DFT results

Formula	Space group	Case	Functional	Remark	Result
tetragonal Co3NiSi4	P4/mmm	-	WC	-	density of electronic states g(E) within roughly 0.4 eV on either side of the Fermi level 0.677 states/eV per atom; spin polarization around the Fermi energy -15.56 %; largest local spin magnetic moment μ_spin 0.343 Bohr magnetons
IrGe4	P3121	Pt substituting for Ge (site 2 of 3), 1 in 24	GAM	-	density of electronic states g(E) within roughly 0.4 eV on either side of the Fermi level 0.272 states/eV per atom
triclinic AgSnF6	P-1	neutral F vacancy (site 3 of 3), 32-atom cell	HSE06	-	density of electronic states g(E) within roughly 0.4 eV on either side of the Fermi level 0.330 states/eV per atom
trigonal Nb4CoNi7	P-3m1	-	PBEsol	-	density of electronic states g(E) within roughly 0.4 eV on either side of the Fermi level 1.387 states/eV per atom; alloy formation enthalpy from the P63/mmc parent compounds NbCo2 and NbNi2 9.205 meV per atom
tetragonal WPd12Sn3	P4/mmm	neutral W on the Sn site (site 2 of 2), 32-atom cell	PBEsol	-	density of electronic states g(E) within roughly 0.4 eV on either side of the Fermi level 0.678 states/eV per atom
orthorhombic ordered In0.75Ga0.25Te	Cmmm	neutral Te on the Ga site, 32-atom cell	r²SCAN	-	density of electronic states g(E) within roughly 0.4 eV on either side of the Fermi level 0.407 states/eV per atom
TaMo2S6	Cm	-	rev-vdW-DF2	-	density of electronic states g(E) within roughly 0.4 eV on either side of the Fermi level 0.320 states/eV per atom
β-ZrSi	-	Ni-on-Si substitution, 1 in 12	PBEsol	-	density of electronic states g(E) within roughly 0.4 eV on either side of the Fermi level 0.445 states/eV per atom
orthorhombic Mo3ReS4Se4	Pmm2	-	TM	-	density of electronic states g(E) within roughly 0.4 eV on either side of the Fermi level 0.232 states/eV per atom
Mn2Fe3PtNi2	Pm	neutral Ni-on-Mn antisite (next to 6 Fe, 3 Mn, 1 Ni and 2 Pt), 32-atom cell	r²SCAN	-	density of electronic states g(E) within roughly 0.4 eV on either side of the Fermi level 0.625 states/eV per atom; spin polarization around the Fermi energy -48.76 %; total spin moment per cell 69.24 Bohr magnetons; largest local spin magnetic moment μ_spin 3.748 Bohr magnetons
Hf3V2Se9Te	P3m1	-	BEEF-vdW	doubtful	density of electronic states g(E) within roughly 0.4 eV on either side of the Fermi level 0.423 states/eV per atom; spin polarization around the Fermi energy -6.28 %; largest local spin magnetic moment μ_spin 1.435 Bohr magnetons
orthorhombic ordered YP0.75Sb0.25	Cmmm	-	HSE06	-	density of electronic states g(E) within roughly 0.4 eV on either side of the Fermi level 0.075 states/eV per atom
monoclinic Pb3Cu2In2	P2/m	-	PBEsol	-	density of electronic states g(E) within roughly 0.4 eV on either side of the Fermi level 0.402 states/eV per atom
infinite-layer SrCuO2	P4/mmm	Pt-on-Cu substitution, 1 in 8	HSE06	-	density of electronic states g(E) within roughly 0.4 eV on either side of the Fermi level 0.148 states/eV per atom
Ta5Te2	-	sheet	MS0	-	density of electronic states g(E) within roughly 0.4 eV on either side of the Fermi level 0.716 states/eV per atom
orthorhombic MoMn2B4	Immm	neutral B vacancy (3-fold site), 35-atom cell	r2SCAN+rVV10	-	density of electronic states g(E) within roughly 0.4 eV on either side of the Fermi level 0.299 states/eV per atom; spin polarization around the Fermi energy -16.28 %; total spin moment per cell 22.68 Bohr magnetons; largest local spin magnetic moment μ_spin 2.541 Bohr magnetons